At the r2SCAN ΔSCF level, a complex of substitutional Bi and substitutional Sn in silicon (charge +1, atom: Bi with 3 Si at 2.60 to 2.61 Å and 1 Sn at 2.79 Å, part of the defect) (remark: such values missed their lab check, which had only other elements; one k-point can split like atoms by about 0.3 eV; the frozen core may make Bi's shifts too large) shows a Bi 4f BE shift referenced to the bismuth-on-silicon defect with charge +1 of -0.13 eV, an initial-state contribution to the Bi 4f core-level shift relative to substitutional Bi on the Si site in charge state +1 of -0.11 eV and a core-hole screening contribution to the Bi 4f binding-energy shift with respect to substitutional Bi_Si with charge +1 of -0.02 eV.